Computed values

At the DFT-r2SCAN level, orthorhombic AuLa [Pnma] shows an unscreened Drude plasma energy of 2.79 eV, a lowest unscreened intraband plasma energy over electric-field directions of 2.53 eV, a lowest bulk plasmon energy of 11.28 eV, a plasmonic FOM (−Re ε/Im ε) at 633 nm of 0.54, a solar-weighted absorptance of an optically thick sample of 39 % and a light transmittance τ$_{v}$ of a 10 nm layer of 37 %.
At the DFT-r2SCAN level, monoclinic Mg$_{7}$Sc$_{3}$ [C2/m] shows an unscreened Drude plasma energy of 3.28 eV, a lowest unscreened intraband plasma energy over electric-field directions of 2.87 eV, a lowest bulk plasmon energy of 11.58 eV, a plasmonic FOM (−Re ε/Im ε) at 633 nm of 0.42, a solar-weighted absorptance of an optically thick sample of 36 % and a light transmittance τ$_{v}$ of a 10 nm layer of 27 %.
At the DFT-r2SCAN level, tetragonal AlZn$_{2}$Rh$_{5}$ [I4/mmm] shows an unscreened Drude plasma energy of 4.43 eV, a lowest unscreened intraband plasma energy over electric-field directions of 3.81 eV, a plasmonic FOM (−Re ε/Im ε) at 633 nm of 0.49, a solar-weighted absorptance of an optically thick sample of 32 %, a light transmittance τ$_{v}$ of a 10 nm layer of 16 % and a spectral width of the hyperbolic regime of 0.00 eV.
At the r2SCAN+rVV10 level, orthorhombic GaZr$_{2}$Te [Cmcm] shows an unscreened Drude plasma energy of 3.03 eV, a lowest unscreened intraband plasma energy over electric-field directions of 2.21 eV, a lowest bulk plasmon energy of 17.15 eV, a solar-weighted absorptance of an optically thick sample of 53 %, a light transmittance τ$_{v}$ of a 10 nm layer of 33 % and a spectral width of the hyperbolic regime of 0.00 eV.